Q: What does r²SCAN+D4 give for the (11-20) surface of Cd3Zn2SSe4 [R3m] (8.3 Å film)?
A: The ionization potential (IP) is 6.0 eV.

Task: estimate the r2SCAN meta-GGA result for a neutral cadmium-on-phosphorus antisite (Cd_P) in Pt5CdP [P4/mmm, tetragonal] (supercell of 28 atoms).
Answer: N(E) within ~0.4 eV of E_F 0.565 states/eV per atom

Q: What does DFT-LDA give for PuPt2Si2 (100) [P4/nmm, tetragonal] (slab thickness = 8.4 Å) (remark: not the ground state)?
A: The net spin moment is 1.1 Bohr magnetons per atom.

Q: What does DFT-LDA give for arsenic incorporated on the cobalt sublattice (As_Co) in Heusler MnCo2Ge (with 25% arsenic)?
A: The N(E) within ~0.4 eV of E_F is 0.911 states/eV per atom, the DOS spin polarization near E_F is -25.11 %, the total spin magnetic moment of the cell is 8.182 μB and the maximum spin magnetic moment on a single atom is 2.982 μB.

Task: estimate the DFT-LDA result for In2B2PAs3 (010) [Cm, monoclinic] (slab thickness = 7.5 Å).
Answer: ionization potential (IP) 4.5 eV

Q: What does DFT (PBEsol) give for Pd5CuGa6 [Cmmm, orthorhombic]?
A: The mean atomic volume is 14 Å³/atom.

Q: What does BEEF-vdW give for Sb substituting for Ru in RuB2 [Pmmn] (1 in 8)?
A: The N(E) within ~0.4 eV of E_F is 0.325 states/eV per atom.

Task: estimate the PET-OMat-S+D3(BJ) (machine-learned potential) result for germanium incorporated on the molybdenum sublattice (Ge_Mo) in rhombohedral MoS2 (1 out of 16).
Answer: substitution energy E_sub 4.4 eV

Q: What does PBEsol+D3(BJ) give for a neutral selenium-site vacancy (V_Se) (next to 3 Ga) in a sheet of ordered In0.25Ga0.75Se0.75S0.25 (supercell of 48 atoms)?
A: The ionization potential (IP) is 5.5 eV.

Q: What does PET-OMAD-S (machine-learned potential) give for the (10-10) surface of Hf2Te3 [R-3] (7.9 Å film)?
A: The surface energy γ is 0.7 J/m^2.

Q: What does r2SCAN meta-GGA give for K substituting for Rb in Rb2ZrBr6 [I4/m] (1 in 8)?
A: The a-axis length is 7.537 angstrom, the unit cell dimension c is 11.01 angstrom, the avg. dopant–NN distance (12 neighbors) is 3.794 angstrom and the relative change in volume per atom is -0.229 %.

Q: What does r2SCAN meta-GGA give for a neutral aluminum-site vacancy (V_Al) (next to 2 As and 2 Sb) in ordered In0.25Al0.75As0.5Sb0.5 [P-4m2, tetragonal] (supercell of 32 atoms)?
A: The average outward relaxation of the first-neighbor shell around the defect is -0.165 angstrom and the maximum displacement of a host atom from its unrelaxed position is 0.207 angstrom.

Task: estimate the r2SCAN meta-GGA result for Ti substituting for Mo in wolframite-type NiMoO4 [P2/c] (1 in 8) (remark: not the ground state).
Answer: total spin magnetic moment of the cell 14 μB and maximum spin magnetic moment on a single atom 1.609 μB

Task: estimate the r²SCAN-L result for Y4Ir2Pd [C2/m, monoclinic].
Answer: N(E) within ~0.4 eV of E_F 0.528 states/eV per atom

Task: estimate the AM05 result for HfCrRuAl (110) [F-43m, cubic] (slab thickness = 11.0 Å).
Answer: calculated energy band gap 0.0 eV

Task: estimate the r2SCAN meta-GGA result for Mo6ScCo17 [C2, monoclinic].
Answer: a-axis length 9.677 angstrom, cell length b 8.797 angstrom and unit cell dimension c 6.563 angstrom

Q: What does DFT (PBEsol) give for a neutral copper-on-gold antisite (Cu_Au) (site 1 of 3) in Sr2Au4CuSi3 [P-4m2, tetragonal] (supercell of 30 atoms)?
A: The N(E) within ~0.4 eV of E_F is 0.355 states/eV per atom.

Q: What does N12-SX give for the (100) surface of Al2BAs3 [I-4m2] (9.4 Å film)?
A: The calculated minimum direct energy gap is 1.332 eV.

Task: estimate the r2SCAN meta-GGA result for Ru5Ni3 [P-6m2, hexagonal].
Answer: a-axis length 2.659 angstrom, unit cell dimension c 16.39 angstrom, crystal density 11.27 g/cm^3, mean distance to the closest neighbouring atom 2.551 angstrom and shortest nearest-neighbor distance 2.525 angstrom

Task: estimate the HSE06 hybrid DFT result for AuCr4GaS8 [F-43m, cubic] (remark: not the ground state).
Answer: calculated largest energy gap near the Fermi level 0.811 eV, calculated energy of the lowest unoccupied state relative to the highest occupied state 0.811 eV and maximum spin magnetic moment on a single atom 3.069 μB

Q: What does PET-OMat-S (machine-learned potential) give for Pt4NiAl2Co3 [Amm2, orthorhombic]?
A: The θ_D from the mean sound velocity is 351.7 K.

Task: estimate the r2SCAN meta-GGA result for the (110) surface of Zr2TiNb2N5 [I4mm] (8.8 Å film).
Answer: mean distance to the closest neighbouring atom 2.152 angstrom, film thickness t from the outermost nuclear positions 7.222 angstrom and shortest nearest-neighbor distance 2.005 angstrom

Q: What does DFT-LDA give for ZrTiSi2Te2 [P4mm]?
A: The calculated energy band gap is 0.0 eV.

Q: What does DFT (PBEsol) give for ordered CdHgSi0.5Ge0.5Se4 [C2, monoclinic]?
A: The harmonic average of the effective mass of holes over crystal directions is 0.235 m_e, the Voigt–Reuss–Hill shear modulus is 17.87 GPa, the E_VRH is 45.83 GPa, the highest Γ-point phonon frequency of the simulation cell is 416.8 cm^-1, the enthalpy of mixing ΔH_mix from the I-4 end members CdHgGeSe4 and CdHgSiSe4 is 0.394 meV per atom and the Hill-averaged Poisson ratio is 0.282.